Formula, Space group, System, Functional, Remark, Substitution energy [eV]
gallium arsenide, "P-3m1, #164", "Si replacing Ga, 1 out of 18", DFT-LDA, doubtful: it includes the strain energy of another functional's geometry, 0.25
Au₅Sb, "R32, #155", "Sn replacing Sb, 1 out of 4", DFT (PBEsol), doubtful, -0.57
delafossite PdCoO₂, "R-3m, #166", "Fe replacing Co, 1 out of 7", DFT-LDA, doubtful: it includes the strain energy of another functional's geometry, -0.14
Ta₂TiC₃, "I4/mmm, #139", "Nb replacing Ti, 1 out of 5", r2SCAN meta-GGA, doubtful: it includes the strain energy of another functional's geometry, 1.12
TiTaAl4, Imma, "Sn substituting for Al (site 2 of 4), 1 in 16", PET-MAD-S 1.6 (machine-learned potential), -, 1.24
In₄N₃P, "P-43m, #215", "S replacing P, 1 out of 4", PET-OMat-S (machine-learned potential), -, -1.18
ZrSnS₂Se₂, "Pm, #6", "P replacing Se (next to 2 Sn and 1 Zr), 1 out of 8", PET-OMat-S+D3(BJ) (machine-learned potential), -, 1.79
NbP, I41md, "As substituting for P, 1 in 18", DFT (PBEsol), -, 0.79
Zn₂HfSnO₆, "R3, #146", "Al replacing Zn (site 1 of 2), 1 out of 8", BLYP, doubtful: it includes the strain energy of another functional's geometry, -2.41
NbSiC₂, "P6₃mc, #186", "Al replacing Si, 1 out of 8", DFT (PBEsol), -, -0.05
Mg₂ZnO₃, "P-3m1, #164", "Sb replacing Mg, +1.2% biaxial strain in the (0001) plane (cubic {111}), 1 in 8 substituted", PET-OMAD-S (machine-learned potential), -, 7.41
orthorhombic silicon disulfide, -, "P replacing S, 1 out of 24", PBE+D3(BJ), -, 2.25
NbWS2Se2, P3m1, "P substituting for S (next to 3 Nb), 1 in 8", PET-MAD-S 1.6 (machine-learned potential), doubtful: it includes the strain energy of another functional's geometry, 1.75
alpha-silicon nitride, -, "C replacing N (site 4 of 4), 1 out of 16", revPBE, doubtful: it includes the strain energy of another functional's geometry, 3.59
2H-MoSSe, P63mc, "P substituting for S, under +1.5% of biaxial strain in the (0001) plane, 1 in 8", optB88-vdW, doubtful: it includes the strain energy of another functional's geometry, 1.76
GeIn2Te4, -, "As substituting for Te (3-fold site) in a sheet, 1 in 16", r2SCAN meta-GGA, doubtful, 1.00
Ga₃Te₂Se, "C2/m, #12", "Fe replacing Ga (next to 1 Ga, 2 Se and 1 Te), 1 out of 18", MACE-MPA-0+D3(BJ) (machine-learned potential), -, 1.50
AlGa3N4, P-43m, "Mg substituting for Al, 1 in 4", PET-MAD-S 1.6 (machine-learned potential), -, 2.74
ordered In₀.₅Ga₀.₅S₀.₅Se₀.₅, -, "Pb replacing In in a sheet, 1 out of 9", DFT (PBE), -, 1.43
Hf₂ZrSe₅Te, "P3m1, #156", "Sb replacing Te, 1 out of 4", rev-vdW-DF2, doubtful: it includes the strain energy of another functional's geometry, 1.33
PbSi2C3, Imm2, "Ga substituting for Si, 1 in 10", r2SCAN meta-GGA, doubtful: it includes the strain energy of another functional's geometry, 1.97
Sc3AlN4, I4/mmm, "Si substituting for Al, 1 in 4", PET-MAD-S 1.6 (machine-learned potential), -, 1.66
CuZnO₂, "P3m1, #156", "F replacing O (site 3 of 6), 1 out of 18", SevenNet-0 (machine-learned potential), -, -1.12
rocksalt strontium sulfide, -, "Se replacing S, 1 out of 27", DFT (PBEsol), -, 0.33
ordered GaTe₀.₂₅Se₀.₅S₀.₂₅, "P3m1, #156", "P replacing Se (site 1 of 2), 1 out of 8", r2SCAN meta-GGA, doubtful: it includes the strain energy of another functional's geometry, 1.59
ordered Ga₀.₂Al₀.₈Sb, "Cm, #8", "S replacing Sb (next to 4 Al), 1 out of 15", DFT (PBEsol), -, -0.23
ordered Sn₀.₂Si₀.₈C, "R3m, #160", "B replacing C (site 4 of 5), 1 out of 15", DFT (PBE), -, 1.50
InScN2, P4/mmm, "Pb substituting for Sc, 1 in 8", DFT (PBEsol), -, 6.49
M'-type yttrium tantalate, -, "Lu replacing Y, 1 out of 4", AM05, doubtful: it includes the strain energy of another functional's geometry, -0.11
ilmenite-type LiNbO3, R-3, "Pb substituting for Li, 1 in 8", DFT-LDA, doubtful: it includes the strain energy of another functional's geometry, 4.22
AlBN₂, "P-4m2, #115", "Si replacing Al, 1 out of 8", DFT (PBE), doubtful: it includes the strain energy of another functional's geometry, 2.02
InGaSe2, P-6m2, "Pb substituting for In, 1 in 8", optB88-vdW, doubtful: it includes the strain energy of another functional's geometry, 1.23